DFT results

amorphous SiO2 surface bearing 4.1 OH groups per nm², reaction O-[C4H12NSi]* + HfCp(OMe)3 → O-Hf(C5H5)(OMe)2* + [C4H12NSi]OMe (HfCp(OMe)3 = (cyclopentadienyl)trimethoxohafnium) at a full inhibitor layer of bis(dimethylamino)dimethylsilane (bound by SiMe2(NMe2)2 + H* → SiC4H12N* + C2H7N; 2.1 per nm²), supercell area 1.45 nm², p_gas = 10 Pa by transition-state theory on ωB97M-V//r2SCAN+rVV10 (remark: not checked against measurements; an unconfirmed saddle; one patch of a glass that a learned potential made; the slab has a lower form; with estimated vibrations) => common logarithm of the forward reaction rate coefficient (per second, from the adsorbed state) at 250 °C -5.9
amorphous HfO2 surface bearing 6.7 OH groups per nm², reaction O-H* + Hf(NEtMe)4 → O-Hf(NEtMe)3* + HNEtMe (Hf(NEtMe)4 = tetrakis(ethylmethylamido)hafnium) at a full inhibitor layer of butanethiol (bound by BuSH + OH* → C4H9S* + H2O; 3.3 per nm²), supercell area 1.19 nm², p_gas = 10 Pa by transition-state theory on optB88-vdW//r2SCAN+rVV10 (remark: not checked against measurements; from a constrained structure, not a true saddle; one patch of a glass that a learned potential made; with estimated vibrations) => common logarithm of the forward reaction rate coefficient (per second, from the adsorbed state) at 250 °C -4.2